Computed values

| crystal | space group | theory | E_form [eV/atom] |
|---|---|---|---|
| tetragonal RbNa2TaSe4 | I-42m | DFT (r2SCAN) | -1.23 |